Simulation summary

According to GGA-PBEsol, Ge solute atom at the [1-10]-axis Σ3 symmetric tilt CSL boundary on the (112) plane of bcc W (one impurity atom per 0.74 nm²) (remark: the same calculation in r2SCAN missed its lab check) has a minimum segregation energy over all sites, relative to a substitutional site in bulk W (negative if bound) of -0.42 eV.